- Ba8CaSe3Te6 (P31m): PET-MAD-S 1.6 (machine-learned potential) volume 39.8 Å³/atom
- BaY2Ag3 (P4/mmm): r²SCAN volume 26.6 Å³/atom
- La2ZrScBiSb (Imm2): vdW-DF-cx volume 28.5 Å³/atom
- CdHg2SSe2 (Cmc21): GGA-PBEsol volume 27.6 Å³/atom
- Cs2AgCuBr5Cl (I4mm): SevenNet-l3i5 (machine-learned potential) volume 33.3 Å³/atom
- ZnMoF6 (R-3): r2SCAN+rVV10 volume 12.5 Å³/atom
- V3Si2 (P4/mbm): r²SCAN volume 13.0 Å³/atom
- Hf4Ni4BiSb3 (Fmm2): r2SCAN+D3(BJ) volume 20.8 Å³/atom